Simulation summary

[r²SCAN+rVV10 with HSE06 band edges] In2Sr3P4 [Pnnm], In_{P}, Wyckoff position 4g (0.25, 0.83, 0): emission width at 300 K (hole capture at charge -1) = 0.28 eV